1. NiAu4Zn3 [P4/mmm, tetragonal], (110)-oriented surface, 11.1 Å film: GGA-PBEsol surface energy per unit area 1.08 J/m²
2. Ba2TaS2Se2 [I4/mmm], (100) surface, 7.2 Å film: r2SCAN meta-GGA surface energy per unit area 0.61 J/m²
3. WMoIrAg [Pmma], (100) surface, 8.9 Å film: HSEsol (remark: doubtful: it includes the strain energy of another functional's geometry) surface energy per unit area 2.51 J/m²
4. Ba2AgSbO6 [I4/m, tetragonal], (100)-oriented surface, 11.2 Å film: vdW-DF-cx (remark: doubtful: it includes the strain energy of another functional's geometry) surface energy per unit area 1.17 J/m²
5. Ag2Cu3In [Cm, monoclinic], (010)-oriented surface, 9.1 Å film: GGA-PBEsol surface energy per unit area 1.28 J/m²
6. Ta4Nb5 [I4/mmm, tetragonal], (100)-oriented surface, 19.7 Å film: r2SCAN meta-GGA surface energy per unit area 2.56 J/m²
7. MnAuAg [I4mm, tetragonal], (110)-oriented surface, 11.7 Å film: HSE06 hybrid DFT (remark: doubtful: it includes the strain energy of another functional's geometry) surface energy per unit area 0.91 J/m²
8. θ-alumina [C2/m, monoclinic], (100)-oriented surface, 11.5 Å film: DFT-LDA surface energy per unit area 0.93 J/m² [observed: Al2O3 (phase not stated): mean surface energy 0.905 J/m² (face)]
9. Cd3S2Te [Imm2, orthorhombic], (010)-oriented surface, 12.8 Å film: DFT-LDA (remark: doubtful: it includes the strain energy of another functional's geometry) surface energy per unit area 0.51 J/m²
10. Sc2S2Se [Immm, orthorhombic], (100)-oriented surface, 14.9 Å film: GGA-PBEsol surface energy per unit area 1.04 J/m²
11. YSc4Pd5 [P4/mmm, tetragonal], (110)-oriented surface, 9.4 Å film: HISS (remark: doubtful: it includes the strain energy of another functional's geometry) surface energy per unit area 1.19 J/m²
12. YbAl2Si2 [P-3m1], (11-20) surface, 4.1 Å film: r2SCAN meta-GGA surface energy per unit area 1.08 J/m²
13. TlNO2 [P3121], (10-10) surface, 15.9 Å film: r2SCAN meta-GGA surface energy per unit area 0.14 J/m²
14. MgVO3 [Cmcm, orthorhombic], (110)-oriented surface, 4.7 Å film: DFT-LDA (remark: doubtful: it includes the strain energy of another functional's geometry) surface energy per unit area 1.48 J/m²
15. monoclinic RhBi2, (010)-oriented surface, 6.8 Å film: r2SCAN meta-GGA surface energy per unit area 0.75 J/m²
16. LaRhPdP2 [P4/nmm, tetragonal], (100)-oriented surface, 8.4 Å film: DFT-LDA (remark: doubtful: it includes the strain energy of another functional's geometry) surface energy per unit area 1.55 J/m²